Computed values

Within r²SCAN+rVV10, AlTeBr (P2_1/c, no. 14) is found to have an average electron effective mass of 1.10 mₑ.

Within r²SCAN, calcite-type ytterbium orthoborate is found to have an Yb magnetic moment of 0.93 μ_B.

Within r²SCAN+rVV10, Rb2Na2PuSe4 (rubidium sodium plutonium selenide) (C2/m, no. 12) is found to have a formation energy from the elements of -1.43 eV per atom.

Within r²SCAN+rVV10 shifted to the HSE06 gap, C14H10N4O6S (P-1) is found to have a refractive index in the long-wavelength limit of 2.06, a high-frequency dielectric constant ε∞ of 4.26, an index of refraction at 589 nm of 2.37, a Δn(λ → ∞) of 0.660, a birefringence (λ = 589 nm) of 0.957 and a direct absorption onset at α = 1 μm⁻¹ of 2.45 eV.

CaPd2F11 (calcium palladium fluoride) (I4/mcm, no. 140) was studied in HSE, where its computed band-gap energy equals 0.13 eV.

the V-Pd-Au compound VPd6Au3 (P2_1/m, no. 11) was studied in r²SCAN, where its DOS(EF) equals 0.64 per eV per atom.

the V-Mo-Rh compound VMoRh (P4/nmm, no. 129) was studied in r²SCAN, where its C11 equals 360 GPa, its C12 equals 195 GPa, its C13 equals 180 GPa, its C33 equals 303 GPa, its C44 equals 89.6 GPa and its C66 equals 118 GPa.

Within r²SCAN, MgSnGeO5 (C2/c, no. 15) is found to have a mean atomic volume of 11.9 Å³/atom.

FeV2O5 (Cmcm) was studied in r²SCAN+U, where its shear elastic modulus equals 78.8 GPa, its Young's modulus equals 208 GPa, its Poisson's ratio ν equals 0.32, its crystallographic density Dx equals 4.41 g/cm^3, its hydrostatic bulk modulus equals 189 GPa and its A^U equals 0.30.

CaGa2Br6 (R3) was studied in r²SCAN+rVV10, where its computed band-gap energy equals 3.49 eV.

Within r²SCAN, the Hf-Zr-Au compound HfZr2Au6 (C2/m, no. 12) is found to have an electron occupation of the 5d subshell per hafnium atom of 3.1, an occupied Hf 5d band centre relative to EF of -3.35 eV, an electron occupation of the 4d subshell per zirconium atom of 3.1, an occupied Zr 4d band centre relative to EF of -2.85 eV, an electron occupation of the 5d subshell per gold atom of 9.5 and an occupied Au 5d band centre relative to EF of -5.34 eV.

Within r²SCAN, the Mg-Ti-Cu compound MgTiCu2 (Fm-3m, no. 225) is found to have an ε2 at 3 eV excluding the intraband (Drude) term of 7.7 and an ε2 at 5 eV excluding the intraband (Drude) term of 7.0.